Calculations on the (11-20) WMo2N3 surface [P-6m2, #187] (7.1 Å thick) with PBE yield a work function of 4.37 eV.
Calculations on the (100) OsRuAl4 surface [C2/m, #12] (16.7 Å thick) with PBE yield a work function of 3.04 eV.
Calculations on the (001) surface of NiO [Fm-3m] (8.2 Å film) with PBEsol (remark: doubtful) yield a work function of 4.65 eV. Experimentally, NiO (NaCl type, Fm-3m) has a work function of 5.55 eV.
Calculations on the (001) surface of S [Cmmm] (7.7 Å film) with LDA yield a work function of 4.88 eV. Experiment gives S (Fddd) a work function of 5.4 eV.
Calculations on a sheet of GeSb2Se4 with PBEsol (remark: doubtful) yield a work function of 5.55 eV.
With PBE, we obtain for a (110) film of ScAg (about 10 Å thick, with La for the outermost Sc) a work function of 2.59 eV.
With PBE, we obtain for a (110) film of IrCuAl2 (about 8 Å thick, with Co for the outermost Al) a work function of 4.84 eV.
With BLYP, we obtain for the (111) surface of L12 Ni3Fe [Pm-3m] (6.1 Å film) a work function of 4.53 eV.
Calculations on the (10-10) PtSb2 surface [P-3m1, #164] (13.8 Å thick) with PBE yield a work function of 4.51 eV.
With PBE, we obtain for the (11-20) SnGeSb2 surface [R3m, #160] (9.7 Å thick) a work function of 4.45 eV.
With rev-vdW-DF2, we obtain for the (100) NbWSi4 surface [C2/m, #12] (12.1 Å thick) a work function of 4.41 eV.
Calculations on a neutral Ga vacancy in a sheet of GaSe (36-atom cell) with PBE yield a work function of 5.62 eV.